formula  system  method  remark  cross section at the 1st of 2 maxima in the O K-edge NEXAFS spectrum [Mb]  O K-edge absorption cross section at the 2nd of 2 peaks [Mb]
InGaZnO4 in the amorphous state  O atom (of a hydroxyl; neighbours Ga at 1.86 Å (which has 5 O), In at 2.17 Å (6 O); H at 1.035 Å; 1.03 Å from the defect) at interstitial H (charge +1; as a hydroxyl; nearest metals Ga at 2.3 Å, Zn at 2.6 Å, In at 2.8 Å, In at 2.9 Å and In at 3.0 Å), convolved with a 1 eV broadening function, energies calibrated on the observed peak of ZnO  r²SCAN with a full core hole  not checked against measurements; a learned potential made the glass; includes a lasting rearrangement of the glass  0.73  1.50